Computed values

triclinic Fe$_3$Al$_2$Si$_3$(001) on top of rhombohedral KHoS$_2$(0001) by r²SCAN+rVV10 -> separation work 0.507 J m-2, smallest cross-interface atomic separation 2.41 angstrom, interface dipole 3.46 eV
Fm-3m NaCl(100) on Pnma CaTiO3(010) by r²SCAN+rVV10 with HSE06 band edges -> barrier height for holes going from NaCl to CaTiO$_3$ -0.153 eV, barrier height for electrons going from CaTiO$_3$ to NaCl 2.61 eV